Computed values

According to r²SCAN, Li2IrGa(110) surface [F-43m] (8.4 Å film) (remark: doubtful: it includes the strain energy of another functional's geometry) has a surface energy σ of 1.15 J m⁻².
According to GGA-PBE, the (10-10) surface of Hf2CN [P-3m1] (5.5 Å film) (remark: doubtful: it includes the strain energy of another functional's geometry) has a surface energy σ of 2.49 J m⁻².
At the RPBE level, FeNiB2(100) surface [Pmn21] (9.2 Å film) (remark: doubtful: it includes the strain energy of another functional's geometry) shows a surface energy σ of 2.86 J m⁻².
At the GGA-PBEsol level, rock-salt magnesium selenide(001) surface [Fm-3m] (10.9 Å film) shows a surface energy σ of 0.40 J m⁻².
According to MACE-MPA-0 (machine-learned potential), TiRuO4(100) surface [P-421m] (9.3 Å film) has a surface energy σ of 0.92 J m⁻².
At the DFT-LDA level, the (100) surface of TiSiGe [C2/m] (13.7 Å film) (remark: doubtful: it includes the strain energy of another functional's geometry) shows a surface energy σ of 1.71 J m⁻².
At the GGA-PBEsol level, marcasite iron ditelluride(010) surface [Pnnm] (9.2 Å film) (remark: doubtful) shows a surface energy σ of 1.08 J m⁻².
According to PET-OMat-S (machine-learned potential), body-centered cubic gold(111) surface (13.1 Å film) has a surface energy σ of 0.91 J m⁻². Experiment gives Au (Fm-3m) a mean surface energy of 1.39 J/m² (at melting point).
At the GGA-PBEsol level, InGaNAs(11-20) surface [P3m1] (3.8 Å film) shows a surface energy σ of 0.50 J m⁻².
According to PET-OMAD-S (machine-learned potential), ordered PdGe0.5Si0.5(100) surface [Pmn21] (5.2 Å film) has a surface energy σ of 1.36 J m⁻².
At the PET-OMat-S (machine-learned potential) level, Nb3CN2(100) surface [C2/m] (9.4 Å film) shows a surface energy σ of 2.58 J m⁻².
According to RPBE+D3, a (110)-oriented surface of sinoite (disilicon dinitride oxide) (18.8 Å film) (remark: doubtful: it includes the strain energy of another functional's geometry) has a surface energy σ of 1.95 J m⁻².
At the r²SCAN level, W2MoSi6(001) surface [C222] (19.8 Å film) shows a surface energy σ of 2.09 J m⁻².
According to GGA-PBE, Al3As2Sb(11-20) surface [P3m1] (4.1 Å film) (remark: doubtful: it includes the strain energy of another functional's geometry) has a surface energy σ of 0.50 J m⁻².
According to GGA-PBE, LiAg2(0001) surface [P-3m1] (13.7 Å film) has a surface energy σ of 0.57 J m⁻².
According to GGA-PBEsol, ordered Cd0.5Zn0.5S(11-20) surface [R3m] (8.0 Å film) (remark: doubtful: it includes the strain energy of another functional's geometry) has a surface energy σ of 0.40 J m⁻².